Computed values

ωB97X-D3(BJ) predicts that the gas-phase reaction C6H5NH2 + cyclo[CH2SiH2CH2SiH2] → C6H5NHSiH2CH2SiH2CH3 (second reactant: a molecular model of a carbosilane ring of two Si; surface modeled: a low-k organosilicate) has an entropy of reaction at 298 K and 1 bar of -153.3 J/(mol K) and a zero-point energy correction to the reaction enthalpy of 5.4 kJ mol⁻¹.